First-principles data

Crystal & Symmetry & System & Theory & Remark & Result \\
\hline
Cd3Zn2S2Te3 & R3m & (11-20) surface, 8.5 Å film & DFT-LDA & doubtful: it includes the strain energy of another functional's geometry & surface energy 0.27 J/m² \\
CaRuIrSi$_2$(100) surface & I-4m2 & 4.1 Å film & rev-vdW-DF2 & - & density of states within about 0.2 eV of the Fermi level 0.679 states/eV per atom \\
CsCdAs(100) surface & P4/nmm & 9.2 Å film & r2SCAN meta-GGA & - & ionization energy 2.90 eV \\
Zr$_2$NbMo$_3$N$_6$ & P312 & Zr-site Hf (Hf$_\text{Zr}$) (site 1 of 2), 1 in 6 & TPSS & doubtful: it includes the strain energy of another functional's geometry & substitution energy -0.08 eV \\